Calculated properties

Compound, Space group, Case, Method, Remark, WF [eV]
triclinic Pt2Cu13(001) surface, P-1, 10.9 Å thick layer, SG4, -, 4.59
monoclinic Ti3Ni2Si4(001) surface, C2/m, 6.8 Å thick layer, AM05, -, 3.85
tetragonal SrAuZn2Sn(100) surface, I4mm, 8.9 Å thick layer, mBEEF, -, 3.42
La3Bi7, Cmmm, "(010) surface, 13.1 Å film", HISS, -, 3.55
Sc5Bi4Se, -, "thin (001)-oriented layer, thickness ≈ 15 Å, indices referred to the ordered cell", BLYP, -, 3.61
hexagonal LuRe2(10-10) surface, P63/mmc, 4.6 Å thick layer, r2SCAN meta-GGA, -, 3.38
tetragonal Hf2MnIr(110) surface, P4/mmm, 9.0 Å thick layer, GGA-PBEsol, -, 4.29
orthorhombic Ti3Sn(010) surface, -, 15.6 Å thick layer, rev-vdW-DF2, -, 4.00
rhombohedral LaZnAsN(11-20) surface, R3m, 7.9 Å thick layer, mBEEF, -, 4.12
trigonal In3Cu2Co2Sb3(11-20) surface, P3m1, 8.3 Å thick layer, BEEF-vdW, -, 4.56
rhombohedral MnFe3Ni(11-20) surface, R3m, 8.5 Å thick layer, r2SCAN meta-GGA, doubtful, 3.98
Ca3Ni4In4, -, "(001) film, about 8 Å thick (on the ordered crystal's own axes)", HSE06 hybrid DFT, doubtful: this k-mesh is coarse for a metal, 3.98
cubic Ba2IrO6(110) surface, Fm-3m, 5.7 Å thick layer, HSE06 hybrid DFT, -, 5.53
Nb5Mo4Cu, P4/mmm, "(101) surface, 9.4 Å film", GGA-PBEsol, -, 3.74
YNi2Sb2, P4/nmm, "(100) surface, 4.4 Å film", r2SCAN meta-GGA, -, 4.37
Ir4Al, -, "thin (100)-oriented layer, approximately 9 Å thick, {310} in cubic notation, with cobalt replacing the outermost iridium", r2SCAN meta-GGA, -, 4.67
tetragonal ScRh2Si(100) surface, I4/mmm, 4.1 Å thick layer, r2SCAN meta-GGA, -, 3.73
tetragonal Ti2NbGe2(100) surface, P4/mbm, 13.6 Å thick layer, DFT-LDA, -, 4.37
monoclinic Ba4PtAg2(110) surface, C2/m, 13.5 Å thick layer, optB88-vdW, -, 2.61
MgZrSb, -, "thin (100)-oriented layer, thickness ≈ 11 Å, indices referred to the ordered cell", vdW-DF3-opt2, -, 4.11
hexagonal NbAuAl(11-20) surface, P-6m2, 13.1 Å thick layer, HSE12s, -, 4.67
orthorhombic Sc3P(010) surface, Pnma, 4.1 Å thick layer, r2SCAN meta-GGA, -, 3.11
Hf3TiS4Se4, -, "Cl substituting for S (site 4 of 4) in a sheet, 1 in 12", r²SCAN+rVV10, -, 5.25
monoclinic IrBiP(001) surface, P21/c, 5.9 Å thick layer, mBEEF, -, 4.74
Cu2Al, I41/amd, "(001) surface, 11.1 Å film", HSE06 hybrid DFT, -, 4.41
tetragonal YScTe(100) surface, P4/nmm, 12.6 Å thick layer, HSE06 hybrid DFT, -, 3.33
tetragonal CaInAs(100) surface, P4/nmm, 12.5 Å thick layer, HSE12, doubtful, 3.88
tetragonal Zr2NbSi2(100) surface, P4/mbm, 10.3 Å thick layer, GGA-PBEsol, -, 3.81
Ti2SnN, -, "(11-20) film, about 8 Å thick (on the ordered crystal's own axes), with Pb for the outermost Sn", GGA-PBEsol, -, 3.61
tetragonal Ti3WRu2(110) surface, P4/mmm, 8.7 Å thick layer, optB86b-vdW, -, 4.72
BaLa5Sb6, C2/m, "(010) surface, 20.8 Å film", HSEsol, "doubtful: the cells may differ in a second way, such as a distortion that only some of them made, so their differences needn't come from the stated change", 3.53
ZrNi5Al4, P4/mmm, "(110) surface, 4.1 Å film", r²SCAN+rVV10, -, 4.50